Compound	Case	Method	d_min(C_molecule–Ti_surface) [Å]	Δz of the precursor's Mo from the undisturbed layer's top heavy atom, positive above it [Å]	Q_Bader(adsorbate) [e]
bare TiN(100)	Mo(C6H6)2 adsorbed on a full inhibitor layer of aniline (bound by aniline → C6H6N* + ½ H2; 4.5 per nm²), less one molecule per cell,, 1.78 nm² cell	r²SCAN+rVV10	2.79	-1.2	0.09